First-principles data

When gaseous NbEtCl4⁻ (doublet, anion of: tetrachloro(ethyl)niobium) is calculated with ωB97X-D3(BJ), the Nb-C distance (center to ligand) is 2.135 Å, the shortest Nb-Cl distance (center to ligand) is 2.341 Å, the longest Nb-Cl distance (center to ligand) is 2.417 Å, the smallest C-Nb-Cl angle is 87 degrees, the largest C-Nb-Cl angle is 120 degrees and the smallest Cl-Nb-Cl angle is 91 degrees.
We ran r2SCAN+rVV10 on the reaction P-O + H2O → P-OH + H-O of one molecule with one P-O bond in amorphous Si$_{28}$B$_6$P$_4$O$_{75}$ (BPSG, 3 B : 2 P : 14 Si) (mean value for 3 representative bonds) (remark: barely checked against measurements; the glass is a bond-switching model; probably about 0.2 eV too low, to judge by coupled cluster on molecules; the H passes by way of another atom; at some sites a higher saddle may lie on the way) and found that its transition-state energy (relative to the free gas and the empty glass) is 1.15 eV.
When a copper interstitial in dysprosium oxide (Ia-3, no. 206) (optimal growth conditions for doping, Cu at 0 eV on a chemical-potential scale where the pure element is 0) is calculated with r2SCAN with HSE06 band edges (remark: a lower state may be missing; the guest's 4f shell is frozen; not checked against measurements), the formation energy with Fermi level at valence band top (charge +3) is -2.57 eV, the formation energy with Fermi level at valence band top (charge +2) is -1.89 eV, the formation energy with Fermi level at valence band top (charge +1) is -0.54 eV, the formation energy with Fermi level at valence band top (charge -1) is 8.79 eV and the formation energy with Fermi level in mid gap is 2.18 eV.
We ran ωB97M-V//ωB97X-D3(BJ) on the gas-phase dissociative electron attachment e⁻ + MoCpCl(CO)2 → MoCp(CO)2⁻ + Cl (remark: not checked against measurements; a ground state's spin is unsure) and found that its thermochemical threshold energy at 0 K is 2.51 eV.